Simulation summary

compound	space group	case	method	net spin moment of the cell [μB]	largest spin moment on one atom [μB]
Fe2Co4InAl	R-3m	Cr replacing Fe, with 25% chromium	DFT (PBEsol)	18.13	2.743